Simulation summary

We ran LAK on r2SCAN geometries on an O atom (bonded to 1 Ga and 2 Zn; to 1 In, 1 Ga and 1 Zn without the defect; 3.16 Å from the defect) at an O vacancy holding one H (charge -1; as H on metal; the missing O was bonded to 2 In and 1 Ga; nearest metals Ga at 1.9 Å, In at 2.0 Å, In at 3.1 Å, Zn at 3.1 Å and In at 3.8 Å) in amorphous InGaZnO4 of low density (4.75 g/cm³) (remark: such values missed their lab check; a learned potential made the glass; it may ionize in a larger cell; metals trap two of the electrons, and in HSE06 such forms are almost never as stable as charge +1) and found that its quadrupole coupling C_Q of ¹⁷O is 3.73 MHz.